Formula & System & Theory & Remark & Lowest migration barrier over all orientations under +2% biaxial strain in the (001) plane [eV] \\
\hline
bixbyite In2O3 & indium-vacancy-assisted migration of indium-site silicon, path: the lowest for long-range travel, charge -2 & DFT-r2SCAN & a rival form or path lies close; it may have changed its form; not checked against measurements & 2.155 \\